| Crystal | Case | Functional | Remark | Result |
|---|---|---|---|---|
| initially bare Mo(100), after adsorbing 10.1 Cl per nm² | 0.79 nm² cell | r2SCAN+rVV10 | from a provisional projection; r2SCAN+rVV10's magnetism here may be an artefact | average back-bond ICOHP to Mo before surface modification (bonds that stay intact, surface Mo that receives 2 added Cl) -2.18 eV; mean ICOHP per intact Mo–Mo back bond in the modified surface, surface Mo carrying 2 added Cl -1.75 eV |
| 1L MoS2, adsorbed hydrogen at an areal density of 5.7 atoms/nm² | 1.40 nm² cell | r2SCAN+rVV10 | from a provisional projection; this coverage is unstable against its neighbours, or a lower structure was missed | initial-state average ICOHP of the back bonds to Mo left unbroken, for surface S that gains 1 added H neighbours -3.46 eV; ICOHP_avg,after of retained S–Mo back bonds for surface S coordinated by 1 added H -2.25 eV |